Computed values

- KCaI3 in R-3, no. 148: PET-OMat-S (machine-learned potential) elastic constant C44 4.84 GPa, highest Gamma-point phonon wavenumber of the calculated cell 181.5 cm-1, Poisson's ratio (Voigt–Reuss–Hill average) 0.339, polycrystalline longitudinal sound velocity 2.327 km/s, isotropic aggregate V_S 1.148 km/s, Debye temperature Θ_D from the average sound velocity 106.5 K
- KMg2Cd2P3 in R-3m: PET-OMat-S (machine-learned potential) elastic constant C44 19.86 GPa, Poisson's ratio (Voigt–Reuss–Hill average) 0.239, polycrystalline longitudinal sound velocity 4.619 km/s, isotropic aggregate V_S 2.705 km/s, Debye temperature Θ_D from the average sound velocity 308.4 K
- IrNiSi4 in R-3m, no. 166: PET-OMat-S (machine-learned potential) elastic constant C44 37.33 GPa, Poisson's ratio (Voigt–Reuss–Hill average) 0.401, polycrystalline longitudinal sound velocity 5.394 km/s, isotropic aggregate V_S 2.189 km/s, Debye temperature Θ_D from the average sound velocity 302.5 K
- ZrV4Mo3 in P4/mmm, no. 123: PET-OMat-S (machine-learned potential) elastic constant C44 14.86 GPa, Poisson's ratio (Voigt–Reuss–Hill average) 0.426, polycrystalline longitudinal sound velocity 5.147 km/s, isotropic aggregate V_S 1.842 km/s, Debye temperature Θ_D from the average sound velocity 251.2 K
- Ca2MgNSb in P4/mmm: r²SCAN elastic constant C44 68.82 GPa, Poisson's ratio (Voigt–Reuss–Hill average) 0.175, polycrystalline longitudinal sound velocity 6.114 km/s, isotropic aggregate V_S 3.838 km/s, Debye temperature Θ_D from the average sound velocity 457.8 K
- AlIr2Sn2 in P-3m1, no. 164: MACE-MPA-0 (machine-learned potential) elastic constant C44 53.78 GPa, Poisson's ratio (Voigt–Reuss–Hill average) 0.363, polycrystalline longitudinal sound velocity 4.311 km/s, isotropic aggregate V_S 1.997 km/s, Debye temperature Θ_D from the average sound velocity 254.2 K
- MgHg2MnTe4 in P-4m2, no. 115: PET-OMat-S (machine-learned potential) (remark: not the ground state) elastic constant C44 17.67 GPa, Poisson's ratio (Voigt–Reuss–Hill average) 0.342, polycrystalline longitudinal sound velocity 2.969 km/s, isotropic aggregate V_S 1.455 km/s, Debye temperature Θ_D from the average sound velocity 148.9 K
- Ba4ZnIn in P4/mmm: GGA-PBEsol elastic constant C44 10.05 GPa, polarization-averaged intraband plasma energy 2.807 eV, ω_p (basal plane) 3.260 eV, c-axis unscreened plasma energy 1.541 eV, ⟨ρλ⟩ (orientational average) 27.76 10⁻¹⁶ Ω m², basal-plane ρλ 21.43 10⁻¹⁶ Ω m²
- RbKAu2Se2 in P-3m1, no. 164: PET-OMat-S+D3(BJ) (machine-learned potential) elastic constant C44 14.60 GPa, Poisson's ratio (Voigt–Reuss–Hill average) 0.280, polycrystalline longitudinal sound velocity 3.113 km/s, isotropic aggregate V_S 1.721 km/s, Debye temperature Θ_D from the average sound velocity 188.2 K
- Zr2CuAl in I4/mmm: PET-MAD-S 1.6 (machine-learned potential) elastic constant C44 79.45 GPa, Poisson's ratio (Voigt–Reuss–Hill average) 0.359, polycrystalline longitudinal sound velocity 4.876 km/s, isotropic aggregate V_S 2.288 km/s, Debye temperature Θ_D from the average sound velocity 292.0 K
- Pb3Mg2S3Se2 in R3m: PET-MAD-S 1.6 (machine-learned potential) elastic constant C44 39.32 GPa, Poisson's ratio (Voigt–Reuss–Hill average) 0.276, polycrystalline longitudinal sound velocity 3.948 km/s, isotropic aggregate V_S 2.195 km/s, Debye temperature Θ_D from the average sound velocity 251.9 K
- SrRhSi in P4/nmm, no. 129: SevenNet-0 (machine-learned potential) (remark: doubtful: it relaxed to a cell whose proportions differ from the given one's by over 8%) elastic constant C44 21.74 GPa, Poisson's ratio (Voigt–Reuss–Hill average) 0.282, polycrystalline longitudinal sound velocity 3.565 km/s, isotropic aggregate V_S 1.963 km/s, Debye temperature Θ_D from the average sound velocity 229.7 K